The 108 O atoms in amorphous In-Ga oxide (In:Ga = 1:2) (defect-free, quenched sample 6) was studied in LAK on r²SCAN geometries (remark: such values missed their lab check; a learned potential made the glass), where its overall mean magnitude of the ¹⁷O NMR quadrupolar coupling C_Q equals 4.37 MHz, its site-averaged magnitude of the ¹⁷O NMR quadrupolar coupling C_Q (84 sites with 3 metal atoms in the first coordination shell) equals 4.79 MHz and its site-averaged magnitude of the ¹⁷O NMR quadrupolar coupling C_Q (22 sites with 4 metal atoms in the first coordination shell) equals 2.65 MHz.
Within transition-state theory on RPBE with r²SCAN+rVV10's prefactor, an isolated Mg adatom on Os(0001) (remark: the same calculation in r2SCAN+rVV10 missed its lab check on barriers; only a scale, as the barrier is under 3 kT) is found to have a hopping rate per path in the easiest direction at 100 °C of 1.7e+11 s⁻¹, a hopping rate per path in the easiest direction at 250 °C of 3.8e+11 s⁻¹ and a hopping rate per path in the easiest direction at 400 °C of 5.9e+11 s⁻¹.
the Si adatom on Ru(10-11) (1.5 Si atoms/nm², most stable site) was studied in BEEF-vdW on rescaled rev-vdW-DF2 geometries (remark: the same calculation in rev-vdW-DF2 missed its lab check on pure metals), where its energy of Si(s) → adsorbed Si, negative if exothermic equals -1.66 eV.
Within PBEsol on HSE06 geometries, a pair made of a silicon substitutional on aluminum and a hafnium substitutional on aluminum ($\mathrm{Si_{Al}}$–$\mathrm{Hf_{Al}}$) in θ-Al$_2$O$_3$ (charge +1, spin 1/2, on the Al site with 4 O at a mean 1.77 Å and the Al site with 6 O at a mean 1.93 Å, about Cs symmetry, nucleus: O with 3 Al at 1.78 to 1.84 Å, 3.14 Å from the atom with the most spin) (remark: this charge is never the stable one) is found to have a ¹⁷O isotropic hyperfine coupling constant of -106 MHz, a ¹⁷O dipolar hyperfine coupling T (A∥ = a$_{iso}$ + 2T) of -8.96 MHz, a quadrupolar coupling constant χ of oxygen-17 of 3.19 MHz and a Voronoi spin population of the atom of 0.080 electrons.